Computed values

[BLYP] Fe2YbGe2 (space group I4/mmm), spin-restricted: D(E) averaged from about 0.4 eV below to about 0.4 eV above E_F = 1.090 states/eV per atom
[GGA-PBEsol] SnHf5N8 (space group F-43m) (remark: doubtful: two programs disagree under PBEsol): static dielectric constant = 53